DFT results

Within HISS, a sheet of Mn2NiO8 (P-3) (2 layers) is found to have a largest local magnetic moment (spin contribution) of 1.673 μB.
Within DFT-HSE06, a Co_Cu center in Ta4CuGa (I422) (1/4 substitution) is found to have an average DOS within approximately ±0.4 eV of the Fermi level of 0.535 states/eV per atom.
Within DFT-PBEsol, a (001)-oriented surface of Mg2YGa4 (C2/c) (5.7 Å thick layer) is found to have a mean nearest-neighbour (NN) spacing of 2.638 angstrom, a distance between the top and bottom atomic planes of the slab of 5.405 angstrom and a minimum interatomic distance of 2.504 angstrom.
A (100)-oriented surface of Nb5SiAs2 (I4/mcm) (10.0 Å thick layer) was studied in r2SCAN+SOC, where its average DOS within approximately ±0.2 eV of the Fermi level equals 0.596 states/eV per atom.
Within DFT-HSE06, an Ag_Au center in BaAuCu (P-6m2) (1/8 substitution) is found to have an energy of substitution of 0.87 eV.
Within r2SCAN+SOC, the (001) surface of rock-salt ScAs (Fm-3m) (16.2 Å film) is found to have an average DOS within approximately ±0.2 eV of the Fermi level of 0.089 states/eV per atom.
A (11-20) film of Rb2YScS4 (thickness ~8 Å, K replacing the outermost Rb atoms) was studied in DFT-PBEsol, where its ionization energy equals 4.62 eV.
A (010)-oriented surface of Fe2P2O7 (C2/m) (8.0 Å thick layer) was studied in PET-OMat-S (machine-learned potential), where its γ_surf equals 0.67 J/m^2.
A (10-10)-oriented surface of La2Cu3Al (P6_3/mmc) (14.4 Å thick layer) was studied in DFT-PBEsol, where its average DOS within approximately ±0.2 eV of the Fermi level equals 0.593 states/eV per atom.
A (101)-oriented surface of CoGe2 (I4/mcm) (5.6 Å thick layer) was studied in HSEsol (remark: doubtful: it includes the strain energy of another functional's geometry), where its γ_surf equals 1.21 J/m^2.
A (110)-oriented surface of CsInBr3 (Fm-3m) (16.1 Å thick layer) was studied in HISS (remark: doubtful: it includes the strain energy of another functional's geometry), where its γ_surf equals 0.09 J/m^2.
A neutral V_Na center in NaC2O2 (P2_1/c) (40-site supercell, all Δμ = 0 relative to the elemental phases) was studied in r2SCAN+D4 (remark: doubtful: it includes the strain energy of another functional's geometry), where its energy of formation equals 4.02 eV.
A (010)-oriented surface of Ag2Cu3In (Cm) (7.6 Å thick layer) was studied in DFT (LDA), where its E_vac − EF equals 4.57 eV.
The (101) surface of Ti2RuNi2Al5 (P4/mmm) (5.7 Å film) was studied in DFT-r2SCAN, where its mean nearest-neighbour (NN) spacing equals 2.517 angstrom, its distance between the top and bottom atomic planes of the slab equals 5.625 angstrom and its minimum interatomic distance equals 2.394 angstrom.
The (001) surface of YRu4P2 (P42/mnm) (3.7 Å film) was studied in vdW-DF2, where its average DOS within approximately ±0.2 eV of the Fermi level equals 1.079 states/eV per atom.
Within r2SCAN+SOC, a neutral S interstitial in PbCd5S6 (Pm) (24-atom cell, from the pure elements) (remark: doubtful: it includes the strain energy of another functional's geometry) is found to have an energy of formation of 2.01 eV.
Within DFT-HSE06, an Ag_Ca center in CaLa2HfO6 (P2_1/c) (1/4 substitution) is found to have a theoretical max. energy gap near EF of 3.361 eV, a theoretical energy separation between the highest filled and lowest empty states of 1.561 eV, a net spin magnetic moment per cell of 1 μB and a largest local magnetic moment (spin contribution) of 0.511 μB.
Ca3Ag2 (P4/mbm) was studied in DFT-r2SCAN, where its unit-cell parameter a equals 8.102 angstrom, its unit-cell parameter c equals 4.389 angstrom, its ρ equals 3.873 g/cc, its mean nearest-neighbour (NN) spacing equals 3.085 angstrom and its minimum interatomic distance equals 2.878 angstrom.
Within mBEEF, a (100)-oriented surface of LaRhGa (P4/nmm) (8.6 Å thick layer) (remark: doubtful: it includes the strain energy of another functional's geometry) is found to have a γ_surf of 0.95 J/m^2.
A (11-20)-oriented surface of Y2NiZnO6 (R-3) (8.1 Å thick layer) was studied in DFT-r2SCAN, where its ionization energy equals 6.54 eV.
The (100) surface of Cs2CdGeTe4 (I-42m) (13.5 Å film) was studied in HISS+SOC, where its theoretical energy gap equals 1.86 eV.
Within rVV10+SOC, a (111)-oriented surface of Fe3As (Pm-3m) (4.1 Å thick layer) is found to have an average DOS within approximately ±0.2 eV of the Fermi level of 0.736 states/eV per atom, a largest local magnetic moment (spin contribution) of 2.139 μB and a maximum absolute local orbital moment of 0.045 μB.
A neutral V_B center (site 4 of 4) in B6N5P (Pmm2) (48-site supercell, all Δμ = 0 relative to the elemental phases) was studied in DFT-PBEsol, where its energy of formation equals -0.43 eV.
A (100)-oriented surface of ordered AgCl0.5Br0.5 (Fmm2) (11.2 Å thick layer) was studied in DFT-r2SCAN, where its ionization energy equals 6.41 eV.
Sr10Bi4O3 (I4/mmm) was studied in DFT-r2SCAN, where its average DOS within approximately ±0.4 eV of the Fermi level equals 0.424 states/eV per atom.
Within DFT-HSE06, Y5Sc3As7P (R3m) is found to have a formation energy per atom of -1.72 eV/atom.
A Cl_O center (site 9 of 9) in Ba2V3O9 (P2_1) (1/18 substitution) was studied in DFT-HSE06, where its theoretical energy separation between the highest filled and lowest empty states equals 2.776 eV, its net spin magnetic moment per cell equals 3 μB and its largest local magnetic moment (spin contribution) equals 1.610 μB.
A (11-20)-oriented surface of InBi (P-6m2) (5.1 Å thick layer) was studied in r2SCAN+SOC, where its theoretical energy gap equals 0.00 eV.
Within DFT-r2SCAN, a Ge_In center (site 2 of 2) in In2GaAl3P6 (Pm) (1/4 substitution) is found to have a unit-cell parameter a of 6.894 angstrom, a lattice parameter b of 3.935 angstrom, a unit-cell parameter c of 9.649 angstrom, a ⟨d⟩ from the doped site to its 4 NNs of 2.438 angstrom and a relative change in mean atomic volume of -1.304 %.
Within DFT-r2SCAN, the (001) surface of ScZr2Co (Pnma) (8.5 Å film) is found to have an E_vac − EF of 3.90 eV.
Within HISS, a (110)-oriented surface of TaRuCoGa (F-43m) (8.5 Å thick layer) is found to have a theoretical energy gap of 0.00 eV.
Hf substituting for Y in YIrSi (Pnma) (25% Hf) was studied in DFT-r2SCAN, where its average DOS within approximately ±0.4 eV of the Fermi level equals 0.368 states/eV per atom.